First-principles data

Y2O3 [R-3c] was studied in an optimally tuned hybrid (PBE-based, with a spin-orbit correction), where its offset of the lowest direct gap above the band gap, calculated with the optimally tuned hybrid equals 0.10 eV.